rev-vdW-DF2 run on decomposition step of surface-bound cyclic CH₂CH₂CH₂CH₂CH₂ to cyclic CH₂CH₂CH₂CH₂CH plus adsorbed H on Ru(0001) finished: C-H distance in the transition state (breaking bond) = 1.59 Å, magnitude of the transition state's imaginary frequency (rigid slab) = 820 cm-1, net Bader charge on the adsorbate in the transition state = -0.13 e, zero-point correction to the forward barrier = -0.13 eV
rev-vdW-DF2 run on decomposition of surface-bound CH₃N(C)CH₂ to surface-bound CH₃N(C)CH and hydrogen adatom on Rh(111) finished: C-H distance in the transition state (breaking bond) = 1.56 Å, magnitude of the transition state's imaginary frequency (rigid slab) = 798 cm-1, net Bader charge on the adsorbate in the transition state = -0.28 e, zero-point correction to the forward barrier = -0.17 eV